First-principles data

Task: estimate the LDA result for the (100) surface of CoP [Pnma] (7.5 Å film).
Answer: D(E) averaged from about 0.2 eV below to about 0.2 eV above E_F 0.653 states/eV per atom